Crystal	System	Method	Remark	C_Q (e²qQ/h) of ⁶⁷Zn [MHz]	Electric-field-gradient (EFG) asymmetry η
melt-quenched amorphous InGaZnO₄ (quench rate 3 K/ps)	Zn atom (bonded to 4 O; to 5 O without the defect; 3.60 Å from the defect) at interstitial H (charge -1; as a hydroxyl; nearest metals Ga at 2.4 Å, In at 2.6 Å, Ga at 2.7 Å, Ga at 2.9 Å and Zn at 3.1 Å)	r²SCAN	such values missed their lab check; a learned potential made the glass; metals trap two of the electrons, and in HSE06 such forms are almost never as stable as charge +1	22.7	0.41